(2×2)-O_fcc/Ir(111) at θ_O = 0.25, surface O atom (bonded to Ir, and to S of the adsorbate; 0.9 Å above the adsorbate-free surface's top heavy atom) beside reacted SOCl2 (split into ClOS (on Ir and O) and Cl (on Ir)), areal coverage of 0.98 per square nanometer
functional: r²SCAN+rVV10
remark: other products may be lower
bond length O-Ir: 2.23 Å
bond length O-S (to the adsorbate): 1.50 Å